First-principles data

MACE-MPA-0 (machine-learned potential) run on monoclinic Mg3Hg2Se3Te2 (space group Cm) finished: shear modulus (Hill average) = 14.31 GPa, Young's modulus (Hill average) = 38.03 GPa, Poisson's ratio (Hill average) = 0.329, longitudinal speed of sound in a polycrystal = 3.311 km/s, transverse speed of sound in a polycrystal = 1.671 km/s, elastic Debye temperature = 177.0 K
PET-OMat-S (machine-learned potential) run on tetragonal CuZr2Hf (space group P4/mmm) finished: shear modulus (Hill average) = 49.93 GPa, Young's modulus (Hill average) = 129.2 GPa, elastic constant C11 = 170.8 GPa, elastic constant C12 = 64.90 GPa, elastic constant C13 = 81.81 GPa, elastic constant C33 = 142.9 GPa
DFT-PBEsol run on monoclinic HgMg2Se2Te (space group Cm) finished: shear modulus (Hill average) = 13.57 GPa, Young's modulus (Hill average) = 36.94 GPa, Poisson's ratio (Hill average) = 0.362, longitudinal speed of sound in a polycrystal = 3.512 km/s, transverse speed of sound in a polycrystal = 1.635 km/s
SevenNet-0+D3(BJ) (machine-learned potential) run on monoclinic CuSrBaAsO (space group Cm) finished: shear modulus (Hill average) = 23.81 GPa, Young's modulus (Hill average) = 60.84 GPa, highest zone-centre vibration of the computed cell = 384.2 cm⁻¹, Poisson's ratio (Hill average) = 0.278, longitudinal speed of sound in a polycrystal = 3.703 km/s, transverse speed of sound in a polycrystal = 2.054 km/s